Simulation summary

PET-OMat-S (machine-learned potential) predicts that Sc2Rh4ZnAl (No. 166) has a Voigt–Reuss–Hill shear modulus of 69.58 GPa, a Young's modulus E in the Hill approximation of 181.2 GPa, an elastic stiffness constant C11 of 246.3 GPa, an elastic stiffness constant C12 of 107.6 GPa, an elastic stiffness constant C13 of 104.5 GPa and an elastic stiffness constant C33 of 250.0 GPa.

r²SCAN+D3(BJ) gives O (No. 58) a D_calc of 2.214 g/cc, a mean NN distance of 1.428 Å, a length of lattice vector a of 3.822 Å, a cell length b of 6.860 Å, a c of 10.98 Å and a mean distance between the oxygen site and the 2 closest atoms of 1.428 Å. Experiment gives O2 (solid) a density of 1.33 g/cm³ (55 K, from structural data).

BEEF-vdW gives LiIn3As2S2 (P-4m2) a theoretical Eg^dir of 0.227 eV.

CHGNet 0.3.0 (machine-learned potential) gives Na2InBiI6 (R3) (+0.5% biaxial strain in the (0001) plane) a volume of 43.8 Å³ per atom.

PET-OMAD-S (machine-learned potential) gives ordered MoZr0.5Ti0.5Si2 (No. 6) a bulk elastic modulus of 176 GPa.

rev-vdW-DF2 gives KOsOCl4 (No. 12) (+0.8% [010] uniaxial strain) a magnetic moment of 0.13 μB/atom.

HSE06 hybrid DFT predicts that Pb4Zn2Se3Te3 (C2/m) (at 3 GPa) has a theoretical Eg^dir of 0.992 eV.

PET-OMat-S (machine-learned potential) predicts that Mo3InO9 (No. 183) has a lowest zone-centre optic mode frequency (negative when imaginary) of -902.6 cm⁻¹.

DFT (PBEsol) predicts that Rb3ReH6 (No. 225) has a N(E) within ~0.2 eV of EF of 0.626 states/eV per atom, a spin polarization near EF of -100 %, a Voigt–Reuss–Hill shear modulus of 14.01 GPa, a Young's modulus E in the Hill approximation of 35.23 GPa, an elastic stiffness constant C11 of 51.27 GPa and an elastic stiffness constant C12 of 10.62 GPa.

r²SCAN50 predicts that Hg3HfSe2Br6 (No. 14) (+1.12% shear deformation between [100] and [010]) has a theoretical Eg^dir of 5.709 eV.

DFT (PBEsol) predicts that TaVSi6C8 (No. 6) (+3% [100] uniaxial strain) has a reflectance at 589 nm of 32.54 %, an index of refraction at 589 nm of 3.417, a 589 nm extinction coefficient of 0.866, an index of refraction at 193 nm of 3.004 and a 193 nm extinction coefficient of 1.972.

TM predicts that Y3PbC (No. 221) ((110) biaxial strain, ε = -1.6%) has a volume of 22.7 Å³ per atom.

CHGNet 0.3.0 (machine-learned potential) predicts that MgCoNi3O8 (No. 166) has a bulk elastic modulus of 75 GPa.

DFT (PBEsol) predicts that KAg2PCl6 (R3) (+3% biaxial strain in the (0001) plane, other dimensions held) has a hole effective mass mh* harmonically averaged over directions of 2.403 mₑ, an E_strained − E_unstrained of 3.355 meV atom⁻¹ and a mean in-plane normal stress in the tension-positive convention of 0.674 GPa.

evGW@r²SCAN predicts that Mo2SSeTe2 (P3m1) has a theoretical Eg^dir of 1.483 eV.

DFT (PBEsol) gives HfSi4C4Sn (Cm) (-3% biaxial strain in the (001) plane) an E_strained − E_unstrained of 22.90 meV atom⁻¹ and a mean in-plane normal stress in the tension-positive convention of -9.170 GPa.